Compound  Symmetry  System  Functional  Remark  Theoretical width of the largest electronic gap close to E_F [eV]
AgC₂N₃ (silver dicyanamide)  #62  Se_C (site 2 of 2), 1 in 16  DD-PBE0  doubtful  3.049